According to DFT-HSE06, In2SeBr4 (I4/mmm) has a calculated minimum vertical band gap of 2.272 eV.
At the TPSSh level, marcasite-type iron diselenide (Pnnm) (pressure: 8 GPa) shows a calculated minimum vertical band gap of 1.955 eV.
At the evGW0@r²SCAN level, Na2Rb2SSe (P4mm) shows a calculated minimum vertical band gap of 3.268 eV.
At the DFT-HSE06 level, Na3In3SeS5 (P31m) (pressure: 0.5 GPa) shows a calculated minimum vertical band gap of 2.882 eV.
According to DFT-HSE06, Ba6Cu2AuBi3 (Immm) has a calculated minimum vertical band gap of 0.795 eV and a harmonic mean of the directional hole effective masses of 0.298 mₑ.
According to DD-RSH-CAM, monoclinic AgCNS (under +3% shear between [010] and [100]) has a calculated minimum vertical band gap of 4.830 eV.
At the DFT-r2SCAN level, B2NP (P-4m2) shows a calculated minimum vertical band gap of 0.703 eV.
At the HISS+SOC level, ZnAl6SiN8 (P-42m) shows a calculated minimum vertical band gap of 4.682 eV.